Simulation summary

When the reaction O-H* + SiH3(NiPr2) → O-SiH2(NiPr2)* + H2 (first ligand exchange) on a-SiO₂ slab with a surface OH concentration of 4.1 per nm² (1.45 nm² cell) is calculated with HSE06-D3(BJ)//r²SCAN+rVV10 with a ωB97M-V cluster correction (remark: r2SCAN+rVV10 missed its lab check on barriers; one patch of a glass that a learned potential made), the ΔE‡ relative to the adsorbed reactants is 1.74 eV.